compound; functional; remark; activation barrier relative to the adsorbed reactant [eV]
the reaction TaCpN* → TaN* + (Cp)* on N-terminated ε-TaN(10-11); optB88-vdW//rev-vdW-DF2; the same calculation in rev-vdW-DF2 missed its lab check; 2.41